An O_{N} center (next to 6 V) in hexagonal TaV2N3 (tantalum vanadium nitride) in No. 187 (doped with 16.7% oxygen) was studied in DFT-LDA, where its lattice constant a equals 2.790 Å, its lattice constant c equals 8.093 Å, its mean distance from the doped site to its 6 nearest neighbours equals 2.094 Å and its change in volume per atom equals 0.613 %.

Within rev-vdW-DF2, Sb substituting for W in TaWTe4 in P-6m2 (1 in 4) is found to have a lattice constant a of 3.684 Å, a lattice constant c of 13.61 Å, a mean distance from the doped site to its 6 nearest neighbours of 2.957 Å and a change in volume per atom of 1.730 %.

Li substituting for Cd (site 2 of 3) in MgCd3Zn2S6 in P3m1 (1 in 9) was studied in DFT (PBE), where its lattice constant a equals 4.011 Å, its lattice constant c equals 20.01 Å, its mean distance from the doped site to its 4 nearest neighbours equals 2.412 Å and its change in volume per atom equals -1.565 %.

Within DFT (PBEsol), a W_{Nb} center in orthorhombic ordered Ta0.5Nb0.5C in No. 51 (1 out of 8) is found to have a lattice constant a of 5.311 Å, a lattice constant b of 3.080 Å, a lattice constant c of 5.330 Å, a mean distance from the doped site to its 6 nearest neighbours of 2.180 Å and a change in volume per atom of -0.510 %.

GaAl3N4 in Pm was studied in DFT (PBEsol), where its lattice constant a equals 5.043 Å, its lattice constant b equals 3.130 Å, its lattice constant c equals 5.417 Å and its β of the conventional cell equals 90.03 °.

A Cd_{In} center (site 2 of 2) in monoclinic ordered In2S2.5Se0.5 in No. 5 (1 out of 16) was studied in DFT (r2SCAN), where its lattice constant a equals 11.55 Å, its lattice constant b equals 6.642 Å, its lattice constant c equals 7.159 Å, its mean distance from the doped site to its 6 nearest neighbours equals 2.701 Å and its change in volume per atom equals 0.170 %.

FePTe3 in C2/m was studied in rVV10, where its lattice constant a equals 6.826 Å, its lattice constant b equals 11.88 Å, its lattice constant c equals 6.702 Å, its density equals 6.102 g/cm³, its mean distance to the nearest neighbour equals 2.517 Å and its β of the conventional cell equals 109.8 °.

Within DFT (PBE), rhombohedral LaYSb2 (lanthanum yttrium antimonide) in No. 166 is found to have a lattice constant a of 4.514 Å, a lattice constant c of 22.03 Å, a density of 6.041 g/cm³, a mean distance to the nearest neighbour of 3.161 Å and a shortest distance between two atoms of 3.133 Å.

SnSi4C3Ge2 in Cm was studied in DFT (PBEsol), where its lattice constant a equals 5.989 Å, its lattice constant b equals 3.458 Å and its lattice constant c equals 14.87 Å.

Within DFT (PBE), calcite lutetium borate is found to have a lattice constant a of 4.921 Å and a lattice constant c of 16.20 Å. Experimentally, it has a = 4.91, c = 16.21 Å (calcite, 298 K).

A Cl_{S} center in monoclinic CuGaSSe in No. 9 (biaxial ε_∥ = +0.75% on (001) ≡ {001}_tet, doping level 1/8) was studied in DFT (PBE), where its lattice constant a equals 7.865 Å, its lattice constant b equals 7.868 Å, its lattice constant c equals 6.795 Å, its mean distance from the doped site to its 4 nearest neighbours equals 2.696 Å and its change in volume per atom equals 2.276 %.

orthorhombic Y2Sc3N5 (yttrium scandium nitride) in No. 71 was studied in DFT (PBE), where its lattice constant a equals 3.307 Å, its lattice constant b equals 4.698 Å, its lattice constant c equals 16.57 Å, its density equals 4.938 g/cm³, its mean distance to the nearest neighbour equals 2.302 Å and its shortest distance between two atoms equals 2.245 Å.

hexagonal Nb4VS8 (niobium vanadium sulfide) in No. 194 was studied in DFT (PBEsol), where its lattice constant a equals 6.583 Å and its lattice constant c equals 11.99 Å.

tetragonal Ba2ScNbO6 (barium scandium niobium oxide) in No. 123 was studied in DFT-LDA, where its lattice constant a equals 4.051 Å, its lattice constant c equals 8.162 Å, its density equals 6.303 g/cm³, its mean distance to the nearest neighbour equals 2.141 Å and its mean distance from Nb to its 6 nearest neighbours equals 1.989 Å.

cubic intermetallic TaW3 in No. 225 was studied in DFT (PBEsol), where its lattice constant a equals 6.361 Å.

Within PBE+D3(BJ), trigonal W3MoS7Se in No. 156 is found to have a lattice constant a of 3.168 Å and a lattice constant c of 24.39 Å.